* chalcopyrite zinc germanium dinitride, temperature: 300, carriers: electrons, doping: 19: r²SCAN AMSET electron mobility along the second-best axis at 300 K 1183 cm²/(V s), POP share of the total electron scattering rate at 300 K (pure crystal) 87 %, polar optical phonon scattering rate of electrons in the pure crystal at 300 K 6.3 per ps, μ_e (n = 10¹⁹ cm⁻³, 300 K, AMSET) 323 cm²/(V s), n-type electrical conductivity from AMSET at a carrier density of 10¹⁹ cm⁻³ and T = 300 K 517 S/cm, peak n-type thermoelectric power factor S²σ at 300 K along the most favorable axis, from AMSET 5.9 μW/(cm K²)
* HgCd2BeTe4 (I-42m): r²SCAN+rVV10 shear modulus 18 GPa, E 48 GPa
* NaSr3Bi3WO12 (P1): r²SCAN enthalpy of formation -2.12 eV per atom
* monoclinic LiCuFeSnS4 (Pc): r²SCAN incompressibility 55 GPa
* chalcopyrite ZnSiSb2(110): r²SCAN surface energy per unit area 0.62 J/m2
* hexagonal Y2ScCu15 (P6/mmm): r²SCAN shear modulus 49 GPa, E 131 GPa
* triclinic Cs4KBaNi6O12 (P-1): r²SCAN+U calculated VBM–CBM gap 0.94 eV
* monoclinic NaAlSn5 (P21): r²SCAN+rVV10 calculated density 4.84 g/cm^3, energy relative to competing phases 29 meV atom⁻¹, E_coh 3.23 eV per atom
* trigonal ZnBe3Se4 (P3m1): DD-r²SCANH with spin-orbit coupling calculated VBM–CBM gap 3.92 eV
* YAgMgTe3 (R3m), temperature: 600, bands: hse06, carriers: electrons, doping: 19: r²SCAN's bands fitted to HSE06's (with spin-orbit coupling) E_g of the adopted band structure in HSE06 with spin-orbit interaction 1.70 eV
* Zn4BiSb7 (P21): HSE06 calculated minimum direct band gap 1.29 eV
* orthorhombic BaTb2S4 (Pnma): r²SCAN+rVV10 enthalpy of formation -2.51 eV per atom